First-principles data

When Li2Co3O6 in No. 164 is calculated with r²SCAN+U+rVV10, the formation energy is -1.44 eV per atom. When Zn2I3F in No. 36 is calculated with DFT-HSE06, the formation energy is -1.11 eV per atom. We ran r²SCAN+U on Fe17V2O4(PO4)11 in No. 1 and found that its formation energy is -2.16 eV per atom. We ran DFT-r2SCAN on Sc5Ge4 in No. 92 and found that its formation energy is -0.93 eV per atom. We ran r²SCAN+rVV10 on Ti15S28 in R32 and found that its formation energy is -1.53 eV per atom. When Zn3O2F2 in No. 109 (NM calculation) is calculated with DFT-HSE06, the formation energy is -1.89 eV per atom. We ran r²SCAN+U+rVV10 on CuReO4 in No. 147 and found that its formation energy is -1.42 eV per atom. When LiRhZnGe in No. 216 is calculated with r²SCAN+rVV10, the formation energy is -0.43 eV per atom. We ran r²SCAN+rVV10 on Sr2MnGeO6 in No. 225 and found that its formation energy is -2.60 eV per atom. We ran DFT-r2SCAN on SrBi7V8O32 in No. 1 (NM calculation) and found that its formation energy is -2.17 eV per atom. When Mn2TiO6 in No. 136 is calculated with r²SCAN+U, the formation energy is -2.31 eV per atom. We ran r²SCAN+rVV10 on HgIn2SnP4 in No. 121 and found that its formation energy is -0.18 eV per atom. We ran DFT-r2SCAN on SrPdO3 in No. 61 and found that its formation energy is -1.64 eV per atom. We ran DFT-r2SCAN on Si2As2H7 in No. 2 and found that its formation energy is 0.01 eV per atom. We ran r²SCAN+U+rVV10 on TlNi2GeO3(AsO4) in No. 148 and found that its formation energy is -1.47 eV per atom. When W4IrC3 in No. 187 is calculated with DFT-r2SCAN, the formation energy is -0.17 eV per atom. When Ca2ZnGa in No. 11 is calculated with DFT-r2SCAN, the formation energy is -0.39 eV per atom. We ran r²SCAN+rVV10 on SrLa2O2 in No. 139 and found that its formation energy is -2.45 eV per atom. When FrLi3Al8Sb4Te8 in No. 1 is calculated with r²SCAN+D4, the formation energy is -0.63 eV per atom. We ran r²SCAN+U on Li2MnZrO4 in No. 119 and found that its formation energy is -2.75 eV per atom. When Ir2Zn11 in I-43m is calculated with DFT-r2SCAN, the formation energy is -0.23 eV per atom. When In5Al7N7 in No. 8 is calculated with DFT-r2SCAN, the formation energy is -1.16 eV per atom. When Na2IrN in No. 164 is calculated with DFT-r2SCAN, the formation energy is -0.20 eV per atom. We ran DFT-r2SCAN on BaNi5Ga3 in No. 194 and found that its formation energy is -0.31 eV per atom.